First-principles data

Crystal; Space group; Theory; Meta-GGA (r2SCAN) adsorption energy for *F [eV]
(11-1)-oriented monoclinic Cu2AgO4 surface; P21/c; r2SCAN; 0.52
(111)-oriented tetragonal NiFeP surface; P4/nmm; r2SCAN; -0.49